First-principles data

## ordered Si<sub>2.5</sub>Ge<sub>0.5</sub>C<sub>2</sub> (space group Cm), N<sub>C</sub> defect (site 3 of 4), 1 in every 12 substituted
DFT-r2SCAN results
lattice parameter along the a axis: 10.78 Å
b-axis lattice constant: 3.159 Å
lattice parameter c: 8.001 Å
⟨d⟩ from the doped site to its 4 NNs: 1.951 Å
atomic volume change ΔΩ/Ω<sub>0</sub>: -0.512 %

## Al<sub>2</sub>Cu (space group Immm), (001) slab, film 4.1 angstroms in thickness
r2SCAN+D3(BJ) results
remark: doubtful: it includes the strain energy of another functional's geometry
surface energy per unit area: 1.37 J/m²

## InScZnO<sub>4</sub> (space group R3m)
MACE-MPA-0 (machine-learned potential) results
ΔH<sub>f</sub>: -2.33 eV/atom

## Hf3AlC (space group Cmcm)
PET-OMAD-S (machine-learned potential) results
K<sub>0</sub>: 129 GPa

## Ti2HfCN2 (space group Imm2), (010) surface, 6.5 Å film
DFT-PBEsol results
surface energy per unit area: 1.64 J/m²

## L10-ordered MnGa, (110) slab, film 9.4 angstroms in thickness
DFT-PBE results
work function Φ: 4.39 eV

## In3P2As (space group P3m1), (11-20) surface, 4.2 Å film
DFT-HSE06 results
electron affinity χ: 3.30 eV

## TiWC (space group P3m1)
DFT-PBE results
ΔH<sub>f</sub>: -0.50 eV/atom

## PtCu<sub>2</sub>Al<sub>2</sub> (space group C2/m), (001) slab, film 4.5 angstroms in thickness
DFT-PBE results
remark: doubtful
near-Fermi-level density of states (DOS, window half-width ≈ 0.2 eV): 0.493 states/eV per atom

## ordered AlP<sub>0.25</sub>As<sub>0.75</sub> (space group Cm)
HSE06@PBE results
theoretical band gap: 2.12 eV

## TaTe4 (space group P4/mcc), (110) surface, 13.8 Å film
DFT-PBEsol results
surface energy per unit area: 0.29 J/m²

## TiSiO4 (space group P2/c)
DFT-PBEsol results
theoretical minimum vertical band gap: 2.769 eV